Simulation summary

Compound; Space group; Case; Theory; Remark; Result
La₈P₃Se₅; R3̄m, no. 166; neutral Se-site vacancy (V_Se) (site 1 of 3), vs. pure elements, 32 atoms/cell; DFT (LDA); doubtful: it includes the strain energy of another functional's geometry; defect formation energy 4.88 eV
Fe₇Ga; I4/mmm, no. 139; neutral Fe-site vacancy (V_Fe) (site 3 of 3), 32-site supercell, μ_Ga at the Ga-rich limit; DFT-PBEsol; -; defect formation energy 1.64 eV
Ca₅Zn₂Al; Fmmm, no. 69; Hg substituting for Zn (Hg_Zn), 1 out of 8; SevenNet-l3i5 (machine-learned potential); -; substitutional energy -0.67 eV
YScAsTe; R3m; -; hybrid DFT (HSE06); doubtful: it includes the strain energy of another functional's geometry; E_form -1.61 eV atom⁻¹
IrRhNi2Al4; P4/mmm; (110) surface, 6.2 Å film; N12; doubtful; N(E) within ~0.2 eV of EF 0.496 states/eV per atom
Ba₃Fe₂SnO₉; P4/mmm, no. 123; Al substituting for Fe (Al_Fe), 1 out of 4; hybrid DFT (HSE06); -; substitutional energy -2.48 eV
CsTe; Pbam, no. 55; -; SG4; -; reciprocal of the direction-averaged inverse hole effective mass 0.556 m_e
Co₅Ni(101̄0) surface; P6̄2m, no. 189; 7.4 Å thick layer; BEEF-vdW; -; net spin moment 1.56 μB per atom
CaPdPtGe₂; P4/nmm, no. 129; -; SG4; doubtful: it includes the strain energy of another functional's geometry; E_form -0.78 eV atom⁻¹
GdBiO₃; Cm, no. 8; -; DFT-PBEsol; -; "cell length a 8.847 Å; cell parameter along the b axis 8.630 Å; cell length c 4.425 Å; conventional-cell β 90.15 degrees"
Na; Im-3m; Cd substituting for Na, 1 in 32; MS-B86bl; doubtful: it includes the strain energy of another functional's geometry; substitutional energy 0.05 eV
Ag₂CuAlSe₄; I4̄, no. 82; -; DFT (LDA); -; N(E) within ~0.4 eV of EF 0.587 states/eV per atom
reidite (ZrSiO4); I41/a; Sn substituting for Zr, 1 in 8; SCAN+rVV10; doubtful: it includes the strain energy of another functional's geometry; substitutional energy 6.82 eV
BaMgO2; P4/nmm; (100) surface, 9.8 Å film; HISS; -; calculated band gap Eg 4.33 eV
Ga₅Al₂As₅Sb₂; P1, no. 1; neutral Al antisite on the As site (Al_As) (site 1 of 5), vs. pure elements, 28 atoms/cell; DFT (r2SCAN); -; defect formation energy 2.38 eV
RuPd₃Si₄; Pm, no. 6; -; DFT (r2SCAN); -; N(E) within ~0.4 eV of EF 0.267 states/eV per atom
Ti₃Rh₆SnGe₂; Immm, no. 71; -; DFT-PBEsol; -; "longitudinal acoustic velocity (polycrystalline average) 5.665 km/s; transverse elastic wave velocity in the polycrystal 2.748 km/s; Debye temperature from elastic wave velocities 378.4 K"
NaRaIrH₆; F4̄3m, no. 216; neutral Ir antisite on the Na site (Ir_Na), vs. pure elements, 36 atoms/cell; r2SCAN+rVV10; doubtful: the run may have ended in a false, metastable or unconverged electronic or spin state; defect formation energy 7.35 eV
HfP2O6ClF; P3m1; -; HSE12s; -; calculated band gap Eg 7.10 eV
MgZnIn(112̄0) surface; P6̄m2, no. 187; 9.3 Å thick layer; DFT (r2SCAN); -; electron work function 4.17 eV
ordered HfSb₀.₅As₀.₂₅P₀.₂₅; P3̄m1, no. 164; -; optB88-vdW; -; N(E) within ~0.2 eV of EF 0.224 states/eV per atom
In₂GaAl₃Sb₆; P4̄m2, no. 115; neutral Sb-site vacancy (V_Sb) (site 1 of 3), vs. pure elements, 24 atoms/cell; r2SCAN+D3(BJ)-ATM; doubtful: it includes the strain energy of another functional's geometry; defect formation energy 3.08 eV
V3Mn4Si; R-3m; -; DFT-PBEsol; -; "N(E) within ~0.4 eV of EF 0.646 states/eV per atom; electron spin polarization in an energy window around EF -24.76 %; largest single-site spin moment (m_max) 0.515 μB"
ScAl₂B₃N₆; Cm, no. 8; Ge substituting for Al (Ge_Al) (site 2 of 2), 1 out of 6; hybrid DFT (HSE06); -; "cell length a 11.04 Å; cell parameter along the b axis 2.848 Å; cell length c 6.699 Å; average of the 4 shortest interatomic distances from the doping site 1.844 Å; atomic volume change ΔΩ/Ω0 0.328 %"